Computed values

With GGA-PBEsol, we obtain for Ca4GeTe4Se (space group I4) (remark: doubtful) a mean electron mass of 0.40 electron masses.
Calculations on CsLi2BiBr6 (space group R-3) with GGA-PBEsol yield a mean electron mass of 0.70 electron masses.
Calculations on TeSe5 (space group C2) with GGA-PBEsol (remark: doubtful: the gap is so narrow that the bands may be inverted) yield a mean electron mass of 0.06 electron masses.
With r2SCAN+D3(BJ), we obtain for BaGa2Se4 (space group Cccm) a mean electron mass of 0.37 electron masses.
Calculations on CoPSe (space group Pca2_1) with r2SCAN+rVV10 yield a mean electron mass of 1.47 electron masses.
Calculations on SrZn2P2 (space group I4/mmm) with HSE yield a mean electron mass of 0.27 electron masses.
Calculations on post-titanite CaGe2O5 with r²SCAN yield a mean electron mass of 0.32 electron masses.
With HLE16, we obtain for Cu2GeS2Te (space group Imm2) a mean electron mass of 0.36 electron masses.
With HSE, we obtain for CaGa2SiN4 (space group I-42m) a mean electron mass of 0.25 electron masses.
Calculations on a sheet of W3Mo2S5Se5 (space group Cm) (2 layers) with r2SCAN+D3(BJ) yield a mean electron mass of 0.42 electron masses.
Calculations on BeZnCd2SeTe3 (space group Cm) with SG4 yield a mean electron mass of 0.12 electron masses.
With r2SCAN+D3(BJ), we obtain for a sheet of ScOCl (space group Pmmn) (2 layers) a mean electron mass of 1.25 electron masses.
Calculations on Rb2H2Te (space group C2/c) with DFT-LDA yield a mean electron mass of 2.01 electron masses.
Calculations on a 2D slab of Ta2Cr2O11 (space group R-3m) (1 ML) with HSE06+D3 yield a mean electron mass of 0.72 electron masses.
With TASK, we obtain for InAl2As2Sb (space group I-4m2) a mean electron mass of 0.16 electron masses.
With rVV10, we obtain for a 2D slab of CaSb2O4 (space group C2/m) (1 ML) (remark: doubtful) a mean electron mass of 0.44 electron masses.
With GGA-PBEsol, we obtain for KTiO6I (space group P312) a mean electron mass of 0.77 electron masses.
Calculations on HfSiC2 (space group Pmc2_1) with OFR2 (remark: doubtful) yield a mean electron mass of 0.64 electron masses.
Calculations on RaPtBr3Cl3 (space group Cm) with mBEEF (remark: doubtful) yield a mean electron mass of 0.61 electron masses.
Calculations on Li4SSe (space group P4/mmm) with r²SCAN yield a mean electron mass of 0.37 electron masses.
Calculations on a 2D slab of W5S7Se3 (space group Cm) (2-layer slab) with rVV10 yield a mean electron mass of 0.33 electron masses.
With r2SCAN+D3(BJ), we obtain for a sheet of InGa3Se3S (space group Pm) (1 layer) a mean electron mass of 0.22 electron masses.
With vdW-DF2, we obtain for MgLaCuAs2 (space group P3m1) a mean electron mass of 0.52 electron masses.
With r²SCAN, we obtain for CdInGaGeN4 (space group I-4) a mean electron mass of 0.11 electron masses.
Calculations on CsRbSrSn2S4 (space group Cm) with GGA-PBEsol yield a mean electron mass of 0.40 electron masses.
With optB88-vdW, we obtain for YLuF6 (space group Fm-3m) a mean electron mass of 0.61 electron masses.
With DFT-LDA, we obtain for NaRhS2 (space group P-3m1) a mean electron mass of 0.35 electron masses.
With HISS+SOC, we obtain for Cs2CaSe2 (space group Ibam) a mean electron mass of 0.32 electron masses.
With GGA-PBEsol, we obtain for Mg3Zn2CdS3Se3 (space group Cm) a mean electron mass of 0.17 electron masses.
With r2SCAN+D3(BJ)-ATM, we obtain for Hf2Pt2GaBi (space group I-42d) a mean electron mass of 0.70 electron masses.
Calculations on BaSr2CaO4 (space group P4/mmm) with DFT-LDA yield a mean electron mass of 0.51 electron masses.
Calculations on Rb2PdCl3I (space group Amm2) with rMGGAC yield a mean electron mass of 1.11 electron masses.